First-principles data

formula; symmetry; method; remark; result
triclinic Cd2Mn(PO4)2; P-1; r2SCAN+U; -; "electron effective mass at 8° from [101] 0.40 mₑ; electron effective mass at 10° from [11−1] 0.44 mₑ; electron effective mass at 13° from [1−10] 0.48 mₑ"
tetragonal CsAgBrCl; P4/nmm; r2SCAN+rVV10; -; "electron effective mass for density of states calculations 0.32 mₑ; effective density of states at the conduction band edge at room temperature 4.5e+18 cm⁻³; energy separation between the two lowest conduction bands 0.48 eV; effective mass of a hole (m*h) 1.1 mₑ; valence-band density-of-states effective mass 4.3 mₑ; effective DOS Nv (T = 300 K) 2.2e+20 cm⁻³"
SrLaGa2; Amm2; r2SCAN; metallic, and in good metals electrons carry most of the heat; "electronic thermal conductivity at room temperature from the Wiedemann–Franz law (PBEsol) 5.5 W/(m·K); B/G ratio 1.65; vl 3.75 km/s; shear wave velocity 2.17 km/s; average speed of sound 2.41 km/s; Debye characteristic temperature 232 K; κ_min 0.47 W/(m·K)"
cubic Ba4ZnNb3O12; Im-3m; r2SCAN; -; "reflectivity at 450 nm 16 %; reflectivity at 550 nm 14 %; reflectivity at 633 nm 12 %; reflectivity at 650 nm 11 %"
monoclinic ordered Hg0.5Cd0.5Cl2; C2/m; r2SCAN+rVV10 shifted to the HSE06 gap; -; "n(0) 1.94; high-frequency dielectric constant 3.77; optical constant n at 589 nm 1.99; long-wavelength refractive-index anisotropy 0.050; Δn(589 nm) 0.053; Abbe value 27"
Heusler YPd2Pb; Fm-3m; r2SCAN; -; bulk modulus K 106 GPa
MnIrAsO6; P-31c; r2SCAN+U; -; "occupation n_3d per Mn atom 5.1; centroid of the occupied Mn 3d PDOS (EF = 0) -3.08 eV; occupation n_5d per Ir atom 6.5; centroid of the occupied Ir 5d PDOS (EF = 0) -4.21 eV; occupation n_4s per As atom 0.7; centroid of the occupied As 4s PDOS (EF = 0) -10.36 eV"
DyCoSn2; P-1; r2SCAN; -; "occupation n_5d per Dy atom 2.2; centroid of the occupied Dy 5d PDOS (EF = 0) -2.45 eV; occupation n_3d per Co atom 8.0; centroid of the occupied Co 3d PDOS (EF = 0) -1.74 eV; occupation n_5s per Sn atom 1.4; centroid of the occupied Sn 5s PDOS (EF = 0) -7.71 eV"